Q: What does r²SCAN give for Sc3SiTe2 (R-3m)?
A: The ρ_calc is 4.82 g/cc, the energy relative to the most stable decomposition products is 10 meV atom⁻¹, the cohesive energy per atom is 4.74 eV per atom and the density of states at the Fermi energy is 0.52 per eV per atom.

Q: What does PBEsol give for La3CuSn2 (Pnma)?
A: The ρ_calc is 6.98 g/cc, the energy relative to the most stable decomposition products is 15 meV atom⁻¹ and the density of states at the Fermi energy is 0.91 per eV per atom.

Task: estimate the r2SCAN+U result for Cs2CoSiO4 (Cmc2_1).
Answer: ρ_calc 4.66 g/cc and energy relative to the most stable decomposition products -28 meV atom⁻¹

Experimentally, Al2O3 (phase not stated) has a density of 4 g/cm³ (300 K). Experimentally, Al2O3 (α, R-3c) has a cohesive energy of 3052 kJ/mol (0 K, from formation enthalpies).
Q: What does r2SCAN+rVV10 give for Al2O3 (Cc)?
A: The ρ_calc is 2.71 g/cc, the energy relative to the most stable decomposition products is 234 meV atom⁻¹ and the cohesive energy per atom is 6.34 eV per atom.